Computed values

Formula & Space group & Case & Theory & Remark & Result \\
\hline
interstitial Ni in amorphous Ni$_{50}$Zr$_{50}$ & - & initially placed in the largest voids and relaxed, averaged over sites & r2SCAN & a learned potential made the glass & Ni Bader charge at the local minimum -1.05 e; Ni Bader volume at the local minimum 15.8 Å^3; magnetic moment of Ni at rest (not at a saddle point) 0.0 Bohr magnetons; shortest Ni–X distance (X = any atom), relaxed geometry 2.36 Å \\
baddeleyite (ZrO$_{2}$) & - & V$_\text{Zr}$ defect, charge -3, spin 1/2, about C1 symmetry, nucleus: Zr with 7 O at 2.07 to 2.25 Å, 3.2 Å from the atom with the most spin & r²SCAN on HSE06 geometries & this charge is never the stable one; the isotropic part is numerically unsure by about 3 MHz; the isotropic part lacks core polarization; in a test radical the isotropic part was over 25% off the all-electron value & ⁹¹Zr isotropic hyperfine coupling constant 2.31 MHz \\
amorphous InGaZnO$_{4}$ (a-InGaZnO$_{4}$) & - & In atom (bonded to 5 O at 2.08 to 2.21 Å), undefected host, quenched structure no. 7 & r2SCAN & such values missed their lab check, which had only other elements; a learned potential made the glass & ¹¹⁵In quadrupole coupling C_Q (eQV_zz/h) 289 MHz; quadrupole asymmetry parameter η 0.54 \\
IrAl & Pm-3m & free-standing 1.33 nm diameter [111] nanowire, 54 atoms per repeat, as Al27Ir27 & PBEsol + non-self-consistent spin-orbit coupling on rescaled r²SCAN geometries & functionals differ widely on its moments; its moments gain little, and may vanish with more k-points & Fermi-level DOS per atom 0.555 states/(eV atom) \\
gas-phase dissociative ionization e⁻ + GaCl2(dmp) → GaCl(dmp)⁺ + Cl + 2 e⁻ & - & dmp: 3-dimethylaminopropyl & PBE0-D3(BJ)//ωB97X-D3(BJ) & not checked against measurements & reaction threshold energy from thermochemistry at 0 K 10.16 eV \\
O vacancy with added N near the amorphous Al$_{2}$O$_{3}$/amorphous InGaZnO$_{4}$ interface & - & 0.4 Å into the a-Al$_{2}$O$_{3}$ from interface 2 & TASK & one site in one model; shallow levels aren't counted; includes a wider rearrangement of the stack & most stable defect charge state with the Fermi energy at the amorphous InGaZnO$_{4}$ valence-band edge 4 e; thermodynamically stable charge state for E$_{F}$ at the a-InGaZnO$_{4}$ CBM -1 e \\
alpha-quartz GeO$_{2}$ & P3$_{1}$21 & As$_\text{i}$ defect, chemical potentials referenced to the elemental phases & rev-vdW-DF2 with HSE06 band edges & a lower state may be missing; not checked against measurements & defect formation energy with E$_{F}$ halfway between the VBM and CBM 1.21 eV; stable charge state q at midgap E$_{F}$ 1 e \\
single gas-phase pair of neutral Ir and Pt atoms & - & lowest-energy state found, separate α and β spatial orbitals & scalar-relativistic LDA & unlike r2SCAN's & number of spin-up minus spin-down electrons with the atoms 1.6 Å apart 1 \\
low quartz (SiO$_{2}$) & - & O$_\text{i}$–P$_\text{Si}$ pair, lowest-energy configuration for each charge state & DD-r²SCAN & not checked against measurements & ΔV$_{rel}$ (q = -1, E$_{F}$ = E$_{V}$) 18.0 Å^3; defect relaxation volume in charge state -1 at E$_{F}$ = E$_{CBM}$ -2.7 Å^3; strain derivative of the defect formation energy, dE_f/dε, for biaxial tension in the (001) plane, q = -1, E$_{F}$ at the VBM -144 meV/%; strain derivative of the defect formation energy for uniaxial stress along [100] (tensile strain positive), charge state -1, E$_{F}$ at the VBM, minimum over defect orientations -71 meV/%; max. dE_f/dε over orientations (uniaxial stress ∥ [100], tensile ε > 0, q = -1, E$_{F}$ = E$_{VBM}$) -53 meV/% \\
the gas-phase dissociative electron attachment e⁻ + Zr(OH)2 → Zr(OH)⁻ + OH & - & - & r²SCAN-D4//ωB97X-D3(BJ) & not checked against measurements; a ground state's spin is unsure & reaction threshold energy from thermochemistry at 0 K 4.92 eV \\
Si(111), with one H on each top Si atom & - & surface Si atom (bonded to H and 3 Si; level with the surface's top heavy atom; one of 9 alike) & r²SCAN+rVV10 & - & silicon–hydrogen bond length 1.50 Å; bond distance R(Si–Si) 2.35 Å \\
Ga dangling bond back-bonded to three N atoms near the interface of SiO$_{2}$ on the polar faces of GaN & - & 0.7 Å into the GaN from interface 1, the Ga face, (0001), of GaN against SiO2, total charge +1, reaction: Ga-H + H on an anion → bare Ga + H2 & HISS + transition-state theory with a kT/h prefactor & one path at one site in one model; an end point may not be fully relaxed; not checked against measurements & common logarithm of the forward rate coefficient in s⁻¹, with zero-point correction, at 125 °C 5.8; common logarithm of the forward rate coefficient in s⁻¹, with zero-point correction, at 400 °C 8.9 \\
the gas-phase ion-pair formation e⁻ + BCl(NEt2) → B(NEt2)⁺ + Cl⁻ + e⁻ & - & - & r²SCAN-D4//ωB97X-D3(BJ) & not checked against measurements & reaction threshold energy from thermochemistry at 0 K 8.10 eV \\
gaseous ZnCl(hfac) & - & name: chloro(hexafluoroacetylacetonato)zinc & binary-encounter-Bethe (BEB) theory on Hartree-Fock orbitals with an ωB97M-V threshold & not checked against measurements & total electron-impact ionization cross section Q$_{ion}$(100 eV) 19.4 Å²; total electron-impact ionization cross section Q$_{ion}$(200 eV) 17.6 Å²; total electron-impact ionization cross section Q$_{ion}$(500 eV) 11.7 Å²; total electron-impact ionization cross section Q$_{ion}$(1000 eV) 7.49 Å² \\
Si at the (11-22)[1-100] symmetric tilt grain boundary in hcp Ru & - & substituting for Ru, 1.06 solute atoms per nm² & r2SCAN & - & minimum Si–Ru separation 2.49 Å; QTAIM (Bader) atomic charge of the Si solute 0.38 e; Δδ$_{n}$ (normal expansion, relative to clean GB) -0.01 Å \\
Hf$_{0.5}$Zr$_{0.5}$O$_{2}$ (Pca2₁) & - & Hf$_{16}$Zr$_{16}$O$_{64}$ SQS supercell, one configuration, matched to the polar phase's (111) plane at -3% biaxial strain, own lowest-energy orientation & HSE06 on r²SCAN+rVV10 geometries & not checked against measurements & ΔE$_{HOMO}$ relative to the polar Pca2_1 film, aligned at the anions 0.00 eV; conduction-band-minimum shift from the polar Pca21 film's value, anion-aligned 0.00 eV \\